{"formula": "orthorhombic CaZrO3", "sg": "Pnma", "case": "+0.8% uniaxial strain along [010]", "xc": "r²SCAN", "longest distance from O to its first shell of neighbours [Å]": 2.448, "mean transverse strain [%]": -0.179}
{"formula": "RhSrBaH5", "sg": "Imm2, no. 44", "xc": "EV93", "remark": "doubtful", "mean electronic relative permittivity": 6.863, "long-wavelength refractive index (mean over directions)": 2.620}
{"formula": "GeSnC", "sg": "F222, no. 22", "xc": "r²SCAN", "density [g/cm³]": 6.093, "mean distance to the nearest neighbour [Å]": 2.156}
{"formula": "Na2MnF6", "sg": "P-31m", "case": "spins ferromagnetic", "xc": "PBEsol", "net magnetic moment [μB per atom]": 0.33}